DFT results

Crystal, Symmetry, System, Theory, Result
cubic Pt3Al, -, +2% (111) biaxial strain, MEAM (force field), elastic strain energy 12.46 meV per atom; mean biaxial stress (tension positive) 6.577 GPa
HfMoCN, "P3m1, #156", -, MACE-MPA-0 (machine-learned potential), ΔE_f -0.42 eV per atom